Calculated properties

Cl-decorated O vacancy near the interface of amorphous HfO2 on amorphous In2O3, 1.3 Å from interface 1 on the amorphous In2O3 side by HISS (remark: one site in one model; a nearby site is lower; a lower state of another sort isn't counted; a lower structure may be missing; not checked against measurements) → energy required to remove the Cl atom to a free atom, with the Fermi level at the VBM of amorphous In2O3 -1.31 eV, E_bind of Cl (isolated-atom reference, positive = stable against loss of the atom), EF at mid-gap of amorphous In2O3 0.17 eV, binding energy with respect to atomic Cl (positive = exothermic binding) at EF = EC of amorphous In2O3 1.65 eV